{"compound": "ZrTa2C", "space_group": "Cmmm", "method": "DFT-PBEsol", "near-Fermi-level density of states (DOS, window half-width ≈ 0.2 eV) [states/eV per atom]": 0.500, "Fermi velocity averaged over the Fermi surface [10⁵ m/s]": 3.812, "intraband plasma frequency ω_p (isotropic average) [eV]": 4.076, "orientationally averaged ρλ figure of merit [10⁻¹⁶ Ω m²]": 14.47}
{"compound": "Fe2Sr2OS2H2", "space_group": "I4/mmm, tetragonal", "method": "r2SCAN+rVV10", "near-Fermi-level density of states (DOS, window half-width ≈ 0.2 eV) [states/eV per atom]": 0.250, "spin polarization around the Fermi energy [%]": -99.35, "max. atomic spin moment m_s [Bohr magnetons]": 3.423}
{"compound": "InHfTaC", "space_group": "P-3m1, trigonal", "method": "MS-PBEl", "near-Fermi-level density of states (DOS, window half-width ≈ 0.2 eV) [states/eV per atom]": 0.260}
{"compound": "CoMoNb2", "space_group": "P4/mmm, tetragonal", "system": "uniaxial strain ∥ [001]: +2.4%", "method": "DFT-PBEsol", "cell volume per atom [Å³/atom]": 15}
{"compound": "As4Te3SeCl4", "space_group": "P1, triclinic", "method": "r2SCAN+D3(BJ)", "remark": "doubtful", "average ε_∞": 9.740, "static refractive index n(0) averaged over directions": 3.121}
{"compound": "Au2EuSrP2", "space_group": "Imm2, orthorhombic", "method": "PET-OMat-S (machine-learned potential)", "remark": "without LO-TO splitting", "highest Γ-point phonon frequency [1/cm]": 293}
{"compound": "NiPt2Co", "space_group": "P2/m, monoclinic", "method": "DFT-r2SCAN", "lattice parameter along the a axis [angstrom]": 4.530, "lattice parameter b [angstrom]": 2.709, "lattice parameter c [angstrom]": 4.673, "density [g/cc]": 15.66, "mean NN distance [angstrom]": 2.637, "β (conventional cell) [°]": 110.1}
{"compound": "SnAgTi", "space_group": "F-43m, cubic", "method": "PBEsol+SOC", "remark": "not the ground state", "magnetic moment per atom [Bohr magnetons per atom]": 0.2}